Computed values

- RhIn3 (space group P42/mnm, no. 136), +2.25% biaxial strain in the (110) plane: r2SCAN strain perpendicular to the (110) plane -1.591 %
- titanium tritelluride (space group P4/mmm, no. 123), +1% biaxial strain in the (110) plane: PBEsol strain perpendicular to the (110) plane -0.220 %
- Ir8Ge (space group I4/mmm, no. 139), +1% biaxial strain in the (110) plane: r2SCAN strain perpendicular to the (110) plane -1.196 %
- AlBN2 (space group P-4m2, no. 115), -1.5% biaxial strain in the (110) plane: PBEsol strain perpendicular to the (110) plane 1.278 %
- CaAl2Te4 (space group I422), +3% biaxial strain in the (110) plane: HSE06 strain perpendicular to the (110) plane -1.638 %
- stannite copper zinc silicon sulfide, +0.8% biaxial strain in the (110) plane: r2SCAN strain perpendicular to the (110) plane -0.621 %
- stannite Cu2ZnGeTe4, +0.5% biaxial strain in the (110) plane: r2SCAN strain perpendicular to the (110) plane -0.352 %
- K3NiO2 (space group P42/mnm, no. 136), -1% biaxial strain in the (110) plane: PBEsol strain perpendicular to the (110) plane 0.470 %
- La2CoNiCu2Si4 (space group P4mm, no. 99), +1.5% biaxial strain in the (110) plane: r2SCAN strain perpendicular to the (110) plane -1.371 %
- zirconium monosulfide (space group P4/nmm, no. 129), +3% biaxial strain in the (110) plane: r2SCAN strain perpendicular to the (110) plane -0.950 %
- Nb5Ag2 (space group I4/mmm, no. 139), +1.2% biaxial strain in the (110) plane: r2SCAN strain perpendicular to the (110) plane -1.277 %
- Ti4FeAu3 (space group P4/mmm), -0.75% biaxial strain in the (110) plane: r2SCAN strain perpendicular to the (110) plane 0.923 %